{"compound": "AgZnCdTlS4", "space_group": "Aem2", "method": "AM05", "remark": "doubtful: it includes the strain energy of another functional's geometry", "ΔE vs. I4̄ order [meV/atom]": 3.690}
{"compound": "BeZnSnGeP₄", "space_group": "Ama2", "method": "vdW-DF2", "remark": "doubtful: it includes the strain energy of another functional's geometry", "ΔE vs. I4̄ order [meV/atom]": 26.29}
{"compound": "Ag₂CuNTe₄", "space_group": "P4̄2₁m", "method": "OFR2", "remark": "doubtful: it includes the strain energy of another functional's geometry", "ΔE vs. I4̄ order [meV/atom]": 5.177}
{"compound": "Cu₂InBSe₄", "space_group": "Aem2", "method": "revTPSS", "remark": "doubtful: it includes the strain energy of another functional's geometry", "ΔE vs. I4̄ order [meV/atom]": 28.69}
{"compound": "ordered BeGe₀.₅Si₀.₅As₂", "space_group": "P1", "method": "DFT-r2SCAN", "ΔE vs. I4̄ order [meV/atom]": 34.52}
{"compound": "ordered Hg₀.₅Zn₀.₅SnSb₂", "space_group": "Ama2", "method": "DFT-HSE06", "remark": "doubtful: it includes the strain energy of another functional's geometry", "ΔE vs. I4̄ order [meV/atom]": 29.22}
{"compound": "CaMgPb₂P₄", "space_group": "I4̄2m", "method": "AM05", "remark": "doubtful: it includes the strain energy of another functional's geometry", "ΔE vs. I4̄ order [meV/atom]": 24.59}
{"compound": "Ag₂CuPS₄", "space_group": "Ama2", "method": "vdW-DF3-opt2", "remark": "doubtful: it includes the strain energy of another functional's geometry", "ΔE vs. I4̄ order [meV/atom]": 12.04}
{"compound": "BeHgGe₂P₄", "space_group": "Ama2", "method": "DFT-r2SCAN", "ΔE vs. I4̄ order [meV/atom]": 26.20}
{"compound": "ordered HgSn₀.₅Si₀.₅P₂", "space_group": "Fmm2", "method": "DFT-r2SCAN", "ΔE vs. I4̄ order [meV/atom]": 45.42}
{"compound": "BeZnGe₂N₄", "space_group": "I4̄2m", "method": "PET-OMAD-S (machine-learned potential)", "ΔE vs. I4̄ order [meV/atom]": -4.304}
{"compound": "BeCu2SnSe4", "space_group": "Fmm2", "method": "PET-OMat-S (machine-learned potential)", "ΔE vs. I4̄ order [meV/atom]": 7.834}
{"compound": "ordered CdSn₀.₅Ge₀.₅P₂", "space_group": "Fmm2", "method": "SG4", "ΔE vs. I4̄ order [meV/atom]": 39.82}
{"compound": "CuHg₂GaSe₄", "space_group": "Fmm2", "method": "PBEsol+U", "remark": "doubtful: it includes the strain energy of another functional's geometry", "ΔE vs. I4̄ order [meV/atom]": 12.01}
{"compound": "BeCu₂GeS₄", "space_group": "Fmm2", "method": "TM", "remark": "doubtful: it includes the strain energy of another functional's geometry", "ΔE vs. I4̄ order [meV/atom]": 29.19}
{"compound": "MgAl2Se4", "space_group": "Aem2", "method": "MS-PBEl", "remark": "doubtful: it includes the strain energy of another functional's geometry", "ΔE vs. I4̄ order [meV/atom]": 20.83}